Calculated properties

RPBE//rev-vdW-DF2 predicts that CH2CHC_ad → CHCHC_ad + H_ad on IrSi (011) (Si-terminated, axes b < a < c) (remark: not checked against measurements) has a ΔrE for separately adsorbed species of 0.27 eV.

rev-vdW-DF2 gives fluorine loss from adsorbed SiClF3 (SiClF3* → SiClF2* + F*) on the Si/Ti-terminated C54-TiSi2(131) slab with bulk axes a < b < c (remark: not checked against measurements) a ΔrE for separately adsorbed species of -1.82 eV.

optB88-vdW//rev-vdW-DF2 predicts that SiH2(ads) → SiH(ads) + H(ads) on tetragonal MoSi2(110) (Mo/Si termination) (remark: not checked against measurements) has a ΔrE for separately adsorbed species of 0.07 eV.

RPBE//rev-vdW-DF2 gives the reaction MoO(acac)2(OH)* → MoO2(acac)2* + H* on Mo(321) (acac: acetylacetonate) (remark: this method puts whole depositions too far uphill) a ΔrE for separately adsorbed species of -0.21 eV.

ωB97M-V//r²SCAN+rVV10 predicts that the reaction N-H* + SiMe3(NMe2) → N-SiMe3* + HNMe2 (SiMe3(NMe2) = (dimethylamino)trimethylsilane) on AlN(0001) slab in which three of every four top aluminum atoms carry NH2 and the fourth carries NH3 (1.00 nm² cell) (remark: not checked against measurements; the polar slab has an unscreened field) has a ΔE, separated reactants → adsorbed products of 0.12 eV, a ΔEr for non-interacting reactants going to non-interacting products of 0.60 eV and a desorption energy of the gaseous by-product of 0.48 eV.

rev-vdW-DF2 gives O2* → 2 O* on C2H5-precovered Ru(10-15) (5.9 C2H5/nm²) (1.35 nm² cell) (remark: not checked against measurements; it may split as it lands; the layer rearranges into a lower form than its reference; the layer has a lower arrangement that the search missed; the search may have missed a lower arrangement of the layer) a ΔrE for separately adsorbed species of -3.47 eV.

RPBE//rev-vdW-DF2 predicts that the NiCl2 + SiH3 → NiCl + SiH3Cl reaction with all species adsorbed on Si-terminated NiSi2(111) (remark: this method puts whole depositions too far uphill) has a ΔrE for separately adsorbed species of -0.21 eV.

RPBE//rev-vdW-DF2 gives H2O* + O* → 2 OH* on the Al/Co-terminated CoAl(110) surface (remark: not checked against measurements) a ΔrE for separately adsorbed species of -0.18 eV.

rev-vdW-DF2 gives the reaction Pt(acac)* → Pt(CH3C(O)CHC(CH2)O)* + H* on Pt(111) (acac: acetylacetonate) (remark: this method puts whole depositions too far uphill) a ΔrE for separately adsorbed species of -0.24 eV.

RPBE//rev-vdW-DF2 gives the reaction CH3CH2CH* → CH3CH2C* + H* on N/Ti-terminated TiN(100) (remark: not checked against measurements) a ΔrE for separately adsorbed species of 0.76 eV.

ωB97M-V//r²SCAN+rVV10 predicts that the reaction O-H* + MoO2(acac)2 → O-MoO(OH)(acac)2* (MoO2(acac)2 = bis(acetylacetonato)dioxomolybdenum) on amorphous WO3 with 4.1 OH per nm² (a model of tungsten's native oxide) (1.46 nm² cell) (remark: not checked against measurements; one patch of a glass that a learned potential made) has a ΔE, separated reactants → adsorbed products of -0.68 eV.

rev-vdW-DF2 predicts that the reaction MoO(NH2)Cl4* + H* → MoO(NH2)Cl3* + HCl* on Mo/N-terminated β-Mo2N(001) (remark: this method puts whole depositions too far uphill) has a ΔrE for separately adsorbed species of -0.58 eV.

HSE06-D3(BJ)//r²SCAN+rVV10 predicts that the reaction [C2H3O2]* + Ru(chd)(CO)3 → [C2H3O2]Ru(chd)(CO)2* + CO (Ru(chd)(CO)3 = tricarbonyl(1,3-cyclohexadiene)ruthenium) at a full inhibitor layer of acetic acid (bound by AcOH + NH2* → C2H3O2* + NH3; 4.3 per nm²), less one molecule per cell, on NH2/NH-terminated amorphous Si3N4 (4.3 NH2/nm², 4.3 NH/nm²) (1.16 nm² cell) (remark: not checked against measurements; its edge-sharing tetrahedra may be unusually reactive; one patch of a glass that a learned potential made; the separated products may be too high; the slab has a lower form) has a ΔEr for non-interacting reactants going to non-interacting products of 0.87 eV.

RPBE//rev-vdW-DF2 gives *SiCl2N(C(CH3)(NCH3))(CH3) → *Me-amd + *SiCl2 on CoSi(100) (Co/Si-term.) (Me-amd: N,N'-dimethylacetamidinate) (remark: not checked against measurements) a ΔrE for separately adsorbed species of 0.03 eV.

rev-vdW-DF2//r²SCAN+rVV10 predicts that the etch step *Ti + *OH + HBr(g) → *Ti-Br + H2O(g) (HBr turning OH into H2O, with its Br going to Ti; once the site has reacted with 1 HBr) on pristine tetragonal SrTiO3(001) with TiO2 termination (1.21 nm² cell) (remark: not checked against measurements; the reference surface relaxed to a lower form) has an energy change of reaction, separated reactants to products after desorption of -0.22 eV, a reaction energy with products still adsorbed, relative to the separated reactants of -0.95 eV and a product desorption energy of 0.73 eV.

optB88-vdW//rev-vdW-DF2 gives the loss of one Cl atom from adsorbed Al(C2H5)Cl2 to the Al/Ir-terminated IrAl(110) surface, leaving Al(C2H5)Cl* and Cl* (remark: this method puts whole depositions too far uphill) a ΔrE for separately adsorbed species of 0.11 eV.

HSE06-D3(BJ)//r²SCAN+rVV10 gives the reaction GeH4 → GeH3* + H* (with the H going to the surface's O) on amorphous Al2O3 with 7.2 OH per 100 Å² of surface (1.11 nm² cell) (remark: not checked against measurements; one patch of a glass that a learned potential made; the slab has a lower form) a reaction energy to the adsorbed products relative to the separated reactants (annealed surface) of 0.05 eV.

RPBE//rev-vdW-DF2 gives C2H6* dissociation to 2 CH3* on the Al termination of Al3Ta(110) (remark: not checked against measurements) a ΔrE for separately adsorbed species of 0.25 eV.

RPBE//r²SCAN+rVV10 predicts that the reaction H* + H* → H2(g) (recombinative desorption) with one atom from each of two neighbouring top atoms that aren't dimerised (GeH-H and SnH-H) on Ge(001)-(2×1)-H surface (2.56 nm² cell) (remark: not checked against measurements) has a reaction energy including product desorption of -0.52 eV, a ΔEr to the adsorbed product state, prior to desorption of -0.49 eV and a desorption energy of the gaseous product of -0.04 eV.

HSE06-D3(BJ)//r²SCAN+rVV10 gives the reaction H* + H* → H2(g) (recombinative desorption) at neighbouring atoms of two dimers in one row (Ge-H and Ge-H) on H-covered Ge(001) with 2×1 reconstruction, in which the first atom is dimerized with one As atom (no H on As, 2.56 nm² cell) (remark: not checked against measurements) a reaction energy including product desorption of 1.56 eV, a ΔEr to the adsorbed product state, prior to desorption of 1.46 eV and a desorption energy of the gaseous product of 0.10 eV.

r²SCAN+rVV10//rev-vdW-DF2 gives the reaction of IrF* with H* forming Ir* and HF* on Ir(111) (remark: this method puts whole depositions too far uphill) a ΔrE for separately adsorbed species of 1.68 eV.

r²SCAN+rVV10//rev-vdW-DF2 gives dissociation of adsorbed SiBrN(CH3)2 into SiN(CH3)2* and Br* on Si-terminated t-WSi2(112) (tetragonal) (remark: not checked against measurements) a ΔrE for separately adsorbed species of -0.10 eV.

r²SCAN+rVV10//rev-vdW-DF2 gives splitting of CH2CCH* into CH2C* + CH* on the mixed aluminum/scandium-terminated Al3Sc(111) surface (remark: not checked against measurements) a ΔrE for separately adsorbed species of 0.22 eV.

rev-vdW-DF2 predicts that the reaction AlCpI* → AlI* + (Cp)* on Al-terminated θ-CuAl2(001) (remark: this method puts whole depositions too far uphill) has a ΔrE for separately adsorbed species of -0.03 eV.

optB88-vdW//rev-vdW-DF2 predicts that the reaction Rh(cod)(Cp)* → Rh(cyclo[CH2CH2CHCHCH2CHCHCH])(Cp)* + H* on Rh(211) (cod: 1,5-cyclooctadiene) (remark: this method puts whole depositions too far uphill) has a ΔrE for separately adsorbed species of -1.20 eV.

ωB97M-V//r²SCAN+rVV10 predicts that the reaction [C4H11O2Si]* + Ru(tmm)(CO)3 → [C4H11O2Si]Ru(tmm)(CO)2* + CO (Ru(tmm)(CO)3 = tricarbonyl(trimethylenemethane)ruthenium) at a full inhibitor layer of butyltrihydroxysilane (bound by Si(nBu)(OH)3 + H* → SiC4H11O2* + H2O; 2.8 per nm²) on amorphous SiO2 with 4.1 OH per nm² (1.45 nm² cell) (remark: not checked against measurements; one patch of a glass that a learned potential made; the separated products may be too high; the slab has a lower form) has a ΔEr for non-interacting reactants going to non-interacting products of 0.59 eV.

ωB97M-V//r²SCAN+rVV10 predicts that the ligand transfer F* + Hhfac → hfac* + HF, which hands hfac to the added Hf atom (originally bonded to 6 F) on HfF4(100) plus one HfF4 unit (1.52 nm² cell) (remark: not checked against measurements; the product has a lower form) has an energy change of reaction, separated reactants to products after desorption of -0.34 eV and a product desorption energy of 0.50 eV.

RPBE//rev-vdW-DF2 predicts that dissociation of adsorbed CH3C(CH)N into CH3CCH* and N* on Si-terminated Mo3Si(110) (remark: not checked against measurements) has a ΔrE for separately adsorbed species of 0.74 eV.

RPBE//rev-vdW-DF2 predicts that the loss of one H atom from adsorbed CH3CH(CH3)NC(CH3)(O)NCH(CH3)CH3 to the Co(0001) surface, leaving CH3CH(CH3)NC(CH3)(O)NC(CH3)CH3* and H* (remark: not checked against measurements) has a ΔrE for separately adsorbed species of -0.51 eV.

r²SCAN+rVV10//rev-vdW-DF2 gives the reaction Ta((CH3)3CN)(N(CH3)2)(NH)* → Ta((CH3)3CN)(HN(CH3)2)N* on N-terminated ε-TaN(10-11) (remark: this method puts whole depositions too far uphill) a ΔrE for separately adsorbed species of 0.53 eV.

optB88-vdW//rev-vdW-DF2 gives CH2CHC* → CHCHC* + H* on Ru/Si-terminated RuSi(110) with the CsCl structure (remark: not checked against measurements) a ΔrE for separately adsorbed species of 0.27 eV.

rev-vdW-DF2//r²SCAN+rVV10 gives the reaction O-H* + ZrCl4 → O-ZrCl3* + HCl on amorphous HfO2 with 6.7 OH per nm² (1.19 nm² cell) (remark: not checked against measurements; includes a surface proton's move; one patch of a glass that a learned potential made) a ΔE, separated reactants → adsorbed products of -1.51 eV, a ΔEr for non-interacting reactants going to non-interacting products of -1.22 eV and a desorption energy of the gaseous by-product of 0.28 eV.